{"compound": "trigonal Al2PAs", "space_group": "P3m1", "system": "+1.5% biaxial strain in the (0001) plane", "method": "MS2", "computed band gap E_g [eV]": 1.81}
{"compound": "Ba3Pb3V4S16", "space_group": "C2/m", "method": "DFT (PBE)", "average electron effective mass [mₑ]": 1.01}
{"compound": "trigonal GeSi2C3", "space_group": "P3m1", "method": "DFT (PBE)", "hole conductivity effective mass (directional harmonic mean) [mₑ]": 0.509}
{"compound": "orthorhombic W2GeSi3", "space_group": "Amm2", "system": "+0.8% biaxial strain in the (001) plane", "method": "PW91", "DOS within ~0.2 eV of E_F [states/eV per atom]": 0.118}
{"compound": "monoclinic Cd5ZnS5Se", "space_group": "P2", "system": "+3% uniaxial strain along [001]", "method": "SevenNet-l3i5 (machine-learned potential)", "V/N [Å^3/atom]": 25.8}
{"compound": "SnGe3Se4", "space_group": "Pm", "system": "-0.75% biaxial strain in the (001) plane", "method": "rev-vdW-DF2", "V/N [Å^3/atom]": 24.1}
{"compound": "Ge5Si", "space_group": "P-3m1", "system": "-3% biaxial strain in the (0001) plane, other dimensions held", "method": "SCAN", "strain energy per atom [meV atom⁻¹]": 27.89, "mean biaxial stress (tension positive) [GPa]": -7.274}
{"compound": "monoclinic BaNaAgSnSe4", "space_group": "C2", "system": "at 2 GPa", "method": "PBEsol0", "computed minimum direct energy gap [eV]": 2.635}
{"compound": "monoclinic In3GaP2As2", "space_group": "Cm", "system": "+4.5% biaxial strain in the (001) plane", "method": "DFT (PBEsol)", "strain energy per atom [meV atom⁻¹]": 30.40, "mean biaxial stress (tension positive) [GPa]": 4.220}
{"compound": "orthorhombic In4PBiSb2", "space_group": "Pmm2", "method": "PET-OMat-S (machine-learned potential)", "remark": "without LO-TO splitting", "highest Γ-point phonon frequency [1/cm]": 250}
{"compound": "MnCoF4", "space_group": "Cmmm", "system": "+0.8% uniaxial strain along [100]", "method": "DFT (PBEsol)", "DOS at the Fermi level [states/eV per atom]": 0.312, "spin polarisation near the Fermi level [%]": 100, "maximum local spin moment [μB]": 4.481, "strain energy per atom [meV atom⁻¹]": 0.116, "longitudinal stress in uniaxial tension (+) or compression (−) [GPa]": 1.082}
{"compound": "Mg4CdZnO6", "space_group": "P2/m", "method": "DFT (PBEsol)", "bulk modulus B_0 [GPa]": 159}
{"compound": "Co6PbSb", "space_group": "P4/mmm", "method": "MACE-MPA-0 (machine-learned potential)", "elastic stiffness coefficient c44 [GPa]": 79.46}
{"compound": "trigonal TaNbP2", "space_group": "P3m1", "method": "WC", "avg. Fermi velocity v_F [10⁵ m/s]": 2.201}
{"compound": "NaLiSn4O6", "space_group": "P-3m1", "system": "on the lattice of NaLiTi4O6", "method": "r2SCAN meta-GGA", "remark": "doubtful", "DOS within ~0.4 eV of E_F [states/eV per atom]": 0.267}
{"compound": "rhombohedral B2NP", "space_group": "R3m", "method": "DFT-LDA", "computed band gap E_g [eV]": 0.27}